[r2SCAN meta-GGA] HgMgO2 (P3m1) (remark: doubtful: it includes the strain energy of another functional's geometry): E_form = -1.5 eV per atom
[DFT (PBE)] La5NiPb3 (P63/mcm): magnetization M = 0.0 μB/atom
[DFT-LDA] SnCoAg2 (Pm), spin-polarized, FM: N(E) within ~0.4 eV of EF = 0.805 states/eV per atom, spin polarization near the Fermi level = -53.22 %, highest spin moment of any atom = 1.258 μ_B
[DFT (PBEsol)] SnSe, sheet, +1% biaxial strain in its plane: lowest optical phonon frequency at Γ (imaginary shown as negative) = 32.07 1/cm